r2SCAN predicts that Sc3Hf2Sb3 (space group Cmcm) has a bulk modulus of 78 GPa.
r2SCAN predicts that In12V(PF6)11F6 (space group P-3m1) has an enthalpy of formation of -2.63 eV atom⁻¹.
r2SCAN gives Ba2AuScO4 (space group P4/mmm) a theoretical density of 6.79 g cm⁻³, an energy above the convex hull of competing phases of -41 meV per atom and an E_coh per atom of 5.62 eV atom⁻¹.
r²SCAN+rVV10 gives Ag2CdGeTe4 (space group I-4) an enthalpy of formation of -0.17 eV atom⁻¹.
r2SCAN predicts that Ba3W2O9 (space group R-3m) has a shear modulus G of 61 GPa and a Young's modulus of 154 GPa.
r²SCAN+rVV10 gives the (103) BeCdGe2As4 surface (space group I-4) (remark: may be polar) a surface energy per unit area of 0.86 J m⁻².
r2SCAN predicts that PbY2O2 (space group I4/mmm) has a theoretical density of 6.71 g cm⁻³, an energy above the convex hull of competing phases of -27 meV per atom, an E_coh per atom of 6.15 eV atom⁻¹ and an electronic density of states at the Fermi level N(E_F) of 0.24 per eV per atom.
r2SCAN gives Ti2ON2 (space group P1) a shear modulus G of 115 GPa and a Young's modulus of 295 GPa.
a hydrogen-like model (on r²SCAN's band mass) gives the point defect Cu_i in rock-salt ZnO (space group Fm-3m) (remark: a hydrogen-like estimate) a donor ionisation energy (E_C − E_D) of 0.01 eV.
r2SCAN predicts that LaY5Ag4 (space group P4/mmm) has a mean atomic volume of 26.2 Å^3/atom.
r²SCAN+rVV10 gives Sr2NiGa (space group R3m) a bulk modulus of 26 GPa.
r2SCAN predicts that the (100) Fe3Co4Ge surface (space group P4/mmm) has a surface energy per unit area of 2.33 J m⁻².